Calculated properties

| formula | symmetry | theory | remark | E$_{mix}$ (ref. KSnF$_{3}$ and KPbF$_{3}$, both P21/m) [meV atom⁻¹] |
|---|---|---|---|---|
| K$_{2}$SnPbF$_{6}$ | Pm | PET-MAD-S 1.6+D3(BJ) (machine-learned potential) | doubtful: the cell and its end members may not have kept one structure | 1.253 |